{"compound": "Ca₂P₆O₁₇", "space_group": "P2₁, #4", "method": "HSE06", "computed smallest direct gap [eV]": 7.42, "computed SOC-corrected band gap [eV]": 7.39}
{"compound": "CoGeIrO₆", "space_group": "P3̄1c, #163", "method": "r²SCAN+U shifted to the HSE06 gap", "index of refraction at 589 nm for light polarized perpendicular to the c-axis": 3.53, "refractive index nc at 589 nm": 3.59}
{"compound": "MnB", "space_group": "Cmcm", "method": "r2SCAN", "lightness (L*)": 77, "CIELAB a*": -2, "b*": 3, "C* value in CIELAB color space": 4}
{"compound": "V₆Au", "space_group": "R3̄, #148", "method": "r2SCAN", "D(EF) with spin-orbit interaction [per eV per atom]": 0.85}